| crystal | system | functional | remark | Ir 4f7/2 core-level binding energy relative to EF (calibrated against one experimental peak) [eV] | EB(Ir 4f7/2) − EB(substrate Ir 4f7/2) [eV] |
|---|---|---|---|---|---|
| p(2×2)-O/Ir(111) (0.25 ML, fcc hollow) | surface Ir atom (bonded to H and 9 Ir; 1.2 Å below the adsorbate-free surface's top heavy atom) beside intact adsorbed SiMe3(NMe2), 0.98 nm⁻² coverage | PBEsol ΔSCF on r2SCAN+rVV10 geometries | its lab check passed, but had no case like this; at best metastable, as a reacted form is lower | 60.35 | -0.46 |